Calculated properties

Q: What does DD-PBE0 on HSE06 geometries give for Ru on Al's site in wurtzite AlN (P63mc) (charge -2, spin 3/2, about C3v symmetry, nucleus: Al with 4 N at 1.87 to 1.91 Å, 5.26 Å from the atom with the most spin, mean of 6 alike)?
A: The quadrupole coupling eQVzz/h of ²⁷Al is 2.24 MHz and the net spin on the atom (in its Voronoi cell) is 0.002 electrons.

Task: estimate the PBEsol on HSE06 geometries result for the calcium–zinc complex (Ca(Al)–Zn(Al)) in alpha-aluminum(III) oxide (No. 167) (charge -1, spin 1/2, about C1 symmetry, nucleus: Al with 6 O at 1.82 to 1.97 Å, 1.97 Å from the atom with the most spin).
Answer: quadrupole coupling eQVzz/h of ²⁷Al 3.67 MHz and net spin on the atom (in its Voronoi cell) -0.005 electrons

Q: What does PBEsol on HSE06 geometries give for the aluminum–zirconium complex (Al(Si)–Zr(Si)) in low quartz (silicon(IV) oxide) (charge 0, spin 1/2, about C1 symmetry, nucleus: Al with 4 O at 1.69 to 1.80 Å, part of the defect, 1.8 Å from the atom with the most spin) (remark: HSE06, which gave the structure, may spread the hole too far)?
A: The quadrupole coupling eQVzz/h of ²⁷Al is 13.7 MHz and the net spin on the atom (in its Voronoi cell) is -0.009 electrons.

Task: estimate the HSE06 result for Al on Ge's site next to Y on Ge's site in α-quartz GeO2 (P3121) (charge -1, spin 1/2, about C1 symmetry, nucleus: Al with 4 O at 1.72 to 1.81 Å, part of the defect, 1.81 Å from the atom with the most spin).
Answer: quadrupole coupling eQVzz/h of ²⁷Al 12.3 MHz, field-gradient asymmetry η 0.52, net spin on the atom (in its Voronoi cell) -0.009 electrons, net s spin on the atom (in its PAW sphere) -0.003 electrons, net p spin on the atom (in its PAW sphere) -0.007 electrons and net d spin on the atom (in its PAW sphere) -0.002 electrons